Relaxed structures from a DFT study of the aqueous equilibrium [Y(C2O4)(H2O)7]⁺ ⇌ [Y(C2O4)(OH)(H2O)5] + H2O + H⁺; ligand, in any protonation state: oxalate

They can include metastable forms and fragments. Learned potentials proposed many of the starting structures.

A dissolved species (2 C, 11 H, 10 O and 1 Y atoms, singlet), relaxed in B3LYP-D4 in a continuum of water:
24
pbc="F F F"
Y 0.05 -0.128 0.264
O -0.202 -0.994 -1.904
C 0.383 -0.449 -2.897
O 0.303 -0.809 -4.08
C 1.276 0.79 -2.528
O 1.884 1.391 -3.424
O 1.295 1.078 -1.285
O -0.926 -0.217 2.507
O -2.04 0.826 -0.64
O -1.609 -1.96 0.352
O -0.313 2.206 1.035
O 1.989 0.604 1.661
O 1.451 -1.77 0.651
H -0.541 0.379 3.169
H -0.967 -1.087 2.936
H -2.701 1.165 -0.015
H -2.529 0.243 -1.242
H -1.374 -2.683 0.955
H -1.659 -2.371 -0.526
H 0.4 2.606 1.557
H -0.495 2.84 0.323
H 2.449 -0.254 1.595
H 2.58 1.249 1.241
H 1.299 -2.654 0.294

A dissolved species (2 C, 9 H, 9 O and 1 Y atoms, singlet), relaxed in B3LYP-D4 in a continuum of water:
21
pbc="F F F"
Y 0.176 0.224 0.121
O -1.977 -0.36 0.742
C -2.977 -0.093 -0.008
O -4.161 -0.353 0.238
C -2.606 0.631 -1.351
O -1.355 0.839 -1.509
O -3.503 0.945 -2.143
O 0.566 -2.008 -0.767
O 1.417 0.704 -1.905
O 2.572 0.03 0.643
O 0.302 -1.002 2.202
O 0.368 2.163 1.024
H 0.994 1.294 -2.548
H -0.286 2.873 0.987
H 1.008 -0.811 2.839
H 1.162 -2.147 -1.52
H 2.89 -0.814 1.001
H 0.673 -2.784 -0.195
H -0.518 -1.064 2.719
H 2.925 0.711 1.239
H 2.329 1.022 -1.807

A dissolved species (2 C, 13 H, 11 O and 1 Y atoms, singlet), relaxed in B3LYP-D4 in a continuum of water:
27
pbc="F F F"
Y 0.336 -0.283 -0.646
O -1.672 2.299 3.798
C -1.592 1.581 2.778
O -2.508 0.857 2.291
C -0.231 1.537 2.022
O -0.295 1.487 0.753
O 0.829 1.505 2.684
O 1.387 1.728 -1.608
O -0.602 -2.317 -1.682
O 0.468 -1.833 1.209
O -1.965 -0.655 0.152
O 2.303 0.177 0.786
O 1.858 -1.203 -1.912
O -1.091 0.526 -2.441
H 1.958 0.724 1.539
H -0.148 -2.581 1.238
H 0.998 2.573 -1.333
H -1.104 1.484 -2.592
H -2.27 -1.551 0.356
H -1.08 -2.962 -1.138
H 2.725 -0.785 -2.001
H 0.157 -2.797 -2.054
H -2.022 0.264 -2.356
H -2.178 -0.097 0.957
H 1.45 1.773 -2.575
H 2.949 0.741 0.333
H 1.339 -2.192 1.442

A dissolved species (2 C, 7 H, 8 O and 1 Y atoms, singlet), relaxed in B3LYP-D4 in a continuum of water:
18
pbc="F F F"
Y 0.039 0.34 -0.118
O 1.091 -1.561 -0.865
C 0.501 -2.696 -0.826
O 0.961 -3.77 -1.226
C -0.939 -2.653 -0.197
O -1.32 -1.486 0.166
O -1.592 -3.697 -0.093
O 0.519 1.168 2.075
O -0.37 1.227 -2.001
O 2.36 0.978 -0.193
O -2.03 1.305 0.686
H 2.891 0.605 -0.916
H -2.111 2.273 0.678
H 1.398 1.49 2.331
H -1.006 1.917 -2.231
H -2.85 0.972 0.286
H 2.583 1.922 -0.163
H -0.123 1.666 2.606

A dissolved species with 12 outer waters (2 C, 33 H, 21 O and 1 Y atoms, singlet), relaxed in B3LYP-D4 in a continuum of water:
57
pbc="F F F"
Y 0.374 0.744 -0.687
O -1.712 0.26 0.308
C -2.786 0.279 -0.379
O -3.893 -0.14 -0.01
C -2.615 0.874 -1.814
O -1.427 1.2 -2.114
O -3.611 0.975 -2.553
O 0.279 -1.602 -0.927
O 1.171 0.701 -2.917
O 2.784 0.69 -0.635
O 0.932 0.485 1.628
O 0.505 2.917 -0.223
H 0.636 0.486 -3.732
H 0.36 3.543 -0.947
H 1.636 -0.156 1.882
H 1.045 -2.138 -1.259
H 3.264 -0.112 -0.316
H -0.286 -2.201 -0.381
H 0.172 0.247 2.204
H 3.087 1.459 -0.094
H 2.083 0.422 -3.085
O -1.445 -0.272 2.945
H -1.7 -0.096 2.006
H -1.56 0.594 3.409
O -1.309 3.575 1.605
H -1.239 4.534 1.715
H -0.607 3.333 0.926
O 3.905 -1.66 0.181
H 3.467 -1.746 1.066
H 4.856 -1.765 0.335
O -1.635 2.265 3.964
H -1.457 2.764 3.125
H -0.887 2.473 4.545
O -3.451 -2.182 1.81
H -3.693 -1.441 1.204
H -2.968 -1.736 2.529
O 2.461 -2.982 -1.729
H 2.763 -2.702 -2.606
H 3.087 -2.561 -1.091
O 3.019 3.099 0.647
H 2.054 3.122 0.372
H 3.006 3.055 1.614
O 2.52 -1.595 2.488
H 2.988 -1.497 3.331
H 1.666 -2.069 2.697
O -0.271 0.095 -5.091
H 0.17 0.359 -5.913
H -1.163 0.529 -5.125
O -1.241 -3.262 0.623
H -1.424 -4.152 0.286
H -2.102 -2.921 0.984
O -2.735 1.292 -5.132
H -3.102 1.208 -4.215
H -3.371 0.834 -5.703
O 0.097 -2.626 2.988
H -0.277 -3.002 2.16
H -0.42 -1.798 3.106

A dissolved species with 12 outer waters (2 C, 35 H, 22 O and 1 Y atoms, singlet), relaxed in B3LYP-D4 in a continuum of water:
60
pbc="F F F"
Y -0.115 -0.18 0.185
O -0.429 -1.323 -1.92
C -0.023 -0.801 -3.005
O -0.179 -1.273 -4.142
C 0.739 0.551 -2.813
O 1.283 1.086 -3.796
O 0.749 0.994 -1.625
O -0.283 -0.307 2.652
O -2.278 0.423 -0.688
O -1.59 -2.078 0.833
O -0.768 2.118 0.953
O 1.905 0.974 1.087
O 1.431 -1.822 0.205
H 0.009 0.534 3.074
H -1.219 -0.447 2.926
H -2.869 0.839 -0.022
H -2.857 -0.144 -1.254
H -0.997 -2.732 1.288
H -1.946 -2.558 0.048
H -0.34 2.347 1.801
H -0.486 2.844 0.333
H 2.605 0.32 1.334
H 2.316 1.667 0.515
H 1.584 -2.233 -0.657
O 3.301 2.766 -3.049
H 4.111 2.28 -3.263
H 2.56 2.177 -3.35
O 3.407 -1.204 1.798
H 2.736 -1.546 1.129
H 2.988 -1.431 2.652
O -2.98 -0.804 2.788
H -2.706 -1.41 2.058
H -3.465 -1.344 3.428
O 0.402 -3.662 1.797
H 0.874 -3.032 1.17
H 0.713 -3.369 2.674
O 0.229 4.059 -0.634
H 1.181 3.811 -0.546
H 0.157 4.938 -0.233
O -3.473 1.642 1.516
H -3.402 0.825 2.055
H -2.554 1.984 1.474
O 0.818 2.103 3.281
H 1.304 2.439 4.048
H 1.483 1.809 2.613
O 1.553 -2.006 3.867
H 1.516 -1.93 4.832
H 0.862 -1.391 3.528
O 0.551 -0.369 -6.65
H 0.119 -1.03 -7.211
H 0.32 -0.638 -5.729
O -2.292 -3.178 -1.59
H -2.128 -4.088 -1.879
H -1.514 -2.634 -1.886
O 2.804 3.082 -0.412
H 3.494 3.642 -0.025
H 3.062 2.95 -1.364
O -3.933 -1.104 -2.255
H -4.818 -1.155 -1.863
H -3.521 -1.982 -2.083

A dissolved species with 12 outer waters (2 C, 37 H, 23 O and 1 Y atoms, singlet), relaxed in B3LYP-D4 in a continuum of water:
63
pbc="F F F"
Y -0.043 0.117 -0.253
O 1.436 0.465 1.595
C 1.743 -0.48 2.386
O 2.633 -0.441 3.253
C 0.883 -1.767 2.201
O 0.855 -2.632 3.089
O 0.229 -1.795 1.108
O 0.308 -1.847 -1.855
O 0.441 2.526 -0.235
O -2.131 -1.097 -0.67
O -1.043 1.111 -2.26
O -3.157 2.005 -0.65
O -1.526 1.015 1.173
O 2.102 0.325 -1.283
H -0.161 -1.637 -2.704
H -0.134 -2.645 -1.513
H 0.649 2.855 0.668
H 1.152 2.9 -0.802
H -2.034 -2.062 -0.502
H -3.016 -0.835 -0.334
H -1.842 1.574 -1.918
H -0.47 1.79 -2.707
H -3.366 2.939 -0.502
H -2.545 1.729 0.106
H -1.167 1.707 1.745
H 2.815 0.862 -0.862
H 2.543 -0.476 -1.648
O -1.996 -3.048 3.427
H -1.024 -2.997 3.323
H -2.338 -2.181 3.09
O -2.907 -4.914 1.67
H -2.621 -5.788 1.973
H -2.591 -4.28 2.368
O -3.038 -0.658 2.558
H -2.416 -0.028 2.078
H -3.771 -0.751 1.924
O 1.198 3.044 2.386
H 2.041 3.518 2.444
H 1.446 2.098 2.252
O 0.606 2.818 -3.56
H 0.981 2.358 -4.326
H 1.377 3.054 -2.998
O 2.994 -2.102 -2.249
H 2.015 -2.217 -2.22
H 3.223 -2.105 -3.191
O 2.556 3.566 -1.71
H 3.215 3.072 -1.167
H 2.716 4.507 -1.545
O -4.639 -0.174 0.127
H -5.345 -0.443 -0.48
H -4.334 0.709 -0.191
O -1.033 -0.963 -4.04
H -1.213 -0.161 -3.494
H -1.893 -1.396 -4.148
O -1.255 -3.66 -0.157
H -0.693 -3.161 0.481
H -1.851 -4.209 0.404
O 4.355 1.615 2.499
H 3.73 0.922 2.829
H 4.111 2.42 2.98
O 4.096 1.871 -0.203
H 4.974 1.647 -0.546
H 4.171 1.809 0.786
